Computed values

Within BLYP, Ba2MgSe2Cl2 in I4/mmm is found to have a calculated band gap Eg of 2.05 eV.
WNbC2 in Pmm2 was studied in LDA, where its calculated band gap Eg equals 0.00 eV.
Within HISS, Ba2TiMnO6 in No. 225 (with the lattice vectors of Ba2ZrMnO6) is found to have a largest local spin magnetic moment μ_spin of 2.944 μ_B.
CoNiZn2 in P4/mmm was studied in LDA, where its average DOS within approximately ±0.2 eV of the Fermi level equals 1.004 states/eV per atom, its avg. Fermi velocity vF equals 2.615 10⁵ m/s, its spin polarisation near the Fermi level equals -65.96 % and its largest local spin magnetic moment μ_spin equals 0.936 μ_B.
Within PBEsol, Sr4H3F5 in No. 215 is found to have an optical anisotropy Δn (ne − no) of 0.000.
Within LDA (VWN), ScSnN in P-6m2 is found to have an average DOS within approximately ±0.2 eV of the Fermi level of 0.279 states/eV per atom.
In2SnS in No. 122 (ε_biax = +0.75% in the (001) plane) was studied in LDA, where its lowest Γ-point phonon frequency excluding acoustic modes (imaginary reported as negative) equals 38.48 cm-1.
Pb3Hg5S6Se2 in No. 156 (with the lattice vectors of Cd3Hg5S6Se2) was studied in r2SCAN (remark: without LO-TO splitting), where its ω_max(Γ) equals 306 cm-1.
Within r²SCAN+SOC, Ti4BN3 in Pm-3m (on the lattice of Hf4BN3) is found to have an average DOS within approximately ±0.2 eV of the Fermi level of 0.443 states/eV per atom.
Within PBEsol, Ba4Tl3InAs4 in Cm (remark: doubtful) is found to have a mean clamped-ion dielectric constant of 14.07 and a static refractive index n(0) averaged over directions of 3.751.
CrTiSi2C4 in No. 156 was studied in PBEsol, where its heat of formation equals 0.04 eV per atom.
LuCoBN in P4/nmm (on the lattice of YCoBN) was studied in PBEsol+DMFT, where its largest screened d-shell local moment in the paramagnetic phase equals 0.106 μ_B, its maximum instantaneous local moment of a d shell equals 1.425 μ_B and its effective mass enhancement equals 1.338.